Calculated properties

formula	system	theory	remark	energy gained on bringing a Ti vacancy from far away to a neighbouring site [eV]	Ea(vacancy hop) − Ea(Ti self-hop), from barrier difference minus vacancy binding [eV]
Sb substituting for Ti in amorphous Ti35Al15N50	site-averaged	RPBE on r²SCAN geometries	not checked against measurements; a learned potential made the glass; some hops don't start from their lowest state; only 1 site gave a value; sites were chosen for an easy hop of the host's atom	0.42	-0.62